{"compound": "Pt5ZnP", "space_group": "P4/mmm", "method": "GGA-PBEsol", "remark": "doubtful", "density of states within about 0.4 eV of the Fermi level [states/eV per atom]": 0.409}
{"compound": "face-centered cubic platinum", "method": "r2SCAN meta-GGA", "remark": "doubtful", "density of states within about 0.4 eV of the Fermi level [states/eV per atom]": 1.454}
{"compound": "Zr8N5", "space_group": "P-4m2", "system": "Sn_Zr defect (site 1 of 4), 6.25% Sn doping", "method": "r2SCAN+rVV10", "density of states within about 0.4 eV of the Fermi level [states/eV per atom]": 0.462}
{"compound": "face-centered cubic iridium", "method": "GGA-PBEsol", "density of states within about 0.4 eV of the Fermi level [states/eV per atom]": 0.899}
{"compound": "TaNb3Se8", "space_group": "P2/m", "system": "neutral Se vacancy (site 2 of 4), 24-atom cell", "method": "GFN1-xTB (tight binding)", "density of states within about 0.4 eV of the Fermi level [states/eV per atom]": 1.300}
{"compound": "covellite copper monosulfide", "system": "Br_S defect (4-fold site), 5.56% Br doping", "method": "GGA-PBEsol", "density of states within about 0.4 eV of the Fermi level [states/eV per atom]": 0.384}
{"compound": "Nb2MoCo9", "space_group": "R3m", "method": "GGA-PBEsol", "density of states within about 0.4 eV of the Fermi level [states/eV per atom]": 0.988}
{"compound": "TaMoS2Se2", "space_group": "P-6m2", "method": "GGA-PBE", "density of states within about 0.4 eV of the Fermi level [states/eV per atom]": 0.366}
{"compound": "Cu2SeTe", "space_group": "Pmm2", "system": "neutral Se interstitial, 32-atom cell", "method": "r2SCAN+D3(BJ)", "density of states within about 0.4 eV of the Fermi level [states/eV per atom]": 0.353}
{"compound": "LaIr3", "space_group": "R-3m", "method": "GGA-PBEsol", "density of states within about 0.4 eV of the Fermi level [states/eV per atom]": 0.889}
{"compound": "RuNiAl2", "space_group": "P4/mmm", "method": "GGA-PBEsol", "density of states within about 0.4 eV of the Fermi level [states/eV per atom]": 0.379}
{"compound": "rock-salt hafnium mononitride", "space_group": "Fm-3m", "system": "S_N defect, 1 of 16 replaced", "method": "optB88-vdW", "density of states within about 0.4 eV of the Fermi level [states/eV per atom]": 0.304}